First-principles data

[HSE06] Cs2TiBr4I2 (space group Immm): calculated min. direct gap = 2.352 eV
[MS0] GeIn4STe6 (space group P-3m1), -1% biaxial strain in the (0001) plane: electronic density of states near the Fermi level (within about 0.4 eV) = 0.286 states/eV per atom